{"compound": "intergranular diffusion of Mg along the Σ5 (210)[001] symmetrical tilt boundary in fcc Rh", "method": "GGA-PBEsol", "remark": "the same calculation in r2SCAN missed its lab check", "activation energy for diffusion along [001] (including any defect formation energy) [eV]": 2.42, "activation energy for diffusion along [1-20] (including any defect formation energy) [eV]": 2.76, "change in diffusion activation energy from bulk to boundary (direction of lowest activation energy) [eV]": -1.50, "activation energy in the easiest direction minus the bulk value, plus the segregation energy [eV]": -2.03}
{"compound": "N diffusion along the Σ7 (21-30)[0001] symmetric tilt grain boundary in hcp Ru", "method": "r²SCAN", "remark": "this method missed its lab check", "activation energy for diffusion along [0001] (including any defect formation energy) [eV]": 0.61, "activation energy for diffusion along [4-510] (including any defect formation energy) [eV]": 1.83, "change in diffusion activation energy from bulk to boundary (direction of lowest activation energy) [eV]": -0.40, "activation energy in the easiest direction minus the bulk value, plus the segregation energy [eV]": -2.13}